Computed values

1. Mo₃ReS₆Te₂ (space group Pmm2), neutral tellurium self-interstitial (Teᵢ), 24-atom host supercell: r2SCAN meta-GGA electronic DOS in a window of about ±0.4 eV centered on the Fermi energy 0.191 states/eV per atom
2. ScGe (space group Pnma), lead atom occupying a germanium lattice site (PbGe), doped with 25% lead: DFT-LDA electronic DOS in a window of about ±0.4 eV centered on the Fermi energy 0.569 states/eV per atom
3. Ta₂V₃Co (space group R3̄m), titanium atom occupying a vanadium lattice site (Ti_V), 1 out of 12: DFT (PBEsol) electronic DOS in a window of about ±0.4 eV centered on the Fermi energy 1.050 states/eV per atom
4. Ni₂CuAl₄ (space group C2/m): optPBE-vdW (remark: doubtful) electronic DOS in a window of about ±0.4 eV centered on the Fermi energy 0.321 states/eV per atom
5. TaW₃SSe₇ (space group Cm), neutral selenium monovacancy (VSe) (site 6 of 7), 24-atom host supercell: DFT-LDA (remark: doubtful: the cells may differ in a second way, such as a distortion that only some of them made, so their differences needn't come from the stated change) electronic DOS in a window of about ±0.4 eV centered on the Fermi energy 0.311 states/eV per atom
6. CoAl₂ (space group P4/mmm), neutral antisite aluminum on the cobalt sublattice (AlCo), 24-atom host supercell: r2SCAN meta-GGA electronic DOS in a window of about ±0.4 eV centered on the Fermi energy 0.449 states/eV per atom
7. Y2Cu3Zn4Al (space group P-4m2), Si substituting for Al, 1 in 4: HSE06 hybrid DFT electronic DOS in a window of about ±0.4 eV centered on the Fermi energy 0.426 states/eV per atom
8. Sc3FeC3 (space group Cmcm), neutral Fe vacancy, 28-atom cell: BEEF-vdW electronic DOS in a window of about ±0.4 eV centered on the Fermi energy 0.515 states/eV per atom, spin polarisation near the Fermi level 9.52 %, net spin magnetization integrated over the cell 3.063 μB, maximum local spin moment 0.975 μB
9. Ag₃Cu₄ (space group P1), neutral copper monovacancy (VCu) (next to 5 Ag and 7 Cu), 35-atom host supercell: HSE03 electronic DOS in a window of about ±0.4 eV centered on the Fermi energy 0.241 states/eV per atom
10. BaZnIn (space group C2/m), neutral In interstitial, 24-atom cell: SG4 electronic DOS in a window of about ±0.4 eV centered on the Fermi energy 0.559 states/eV per atom
11. Au (space group C2/m), (100) surface, 8.9 Å film: DFT (PBEsol) electronic DOS in a window of about ±0.4 eV centered on the Fermi energy 0.314 states/eV per atom
12. Ba₃Cu₃Si₂ (space group R3̄m), neutral barium monovacancy (VBa) (14-fold site), 32-atom host supercell: HSE06 hybrid DFT electronic DOS in a window of about ±0.4 eV centered on the Fermi energy 0.287 states/eV per atom
13. Ba₆Bi₃O₂ (space group I4/mmm), neutral oxygen self-interstitial (Oᵢ), 33-atom host supercell: BEEF-vdW electronic DOS in a window of about ±0.4 eV centered on the Fermi energy 0.658 states/eV per atom
14. Mo₃VSe₈ (space group P6̄m2): r2SCAN meta-GGA electronic DOS in a window of about ±0.4 eV centered on the Fermi energy 0.116 states/eV per atom, spin polarisation near the Fermi level -18.65 %, maximum local spin moment 1.095 μB
15. MgNi₃B (space group Pm3̄m): r2SCAN+rVV10 (remark: doubtful: the average over energy may be far from the value at the Fermi level itself, and can even change the other way) electronic DOS in a window of about ±0.4 eV centered on the Fermi energy 0.534 states/eV per atom
16. Bi₂Sn₃As₆ (space group Cm): HSE06 hybrid DFT electronic DOS in a window of about ±0.4 eV centered on the Fermi energy 0.196 states/eV per atom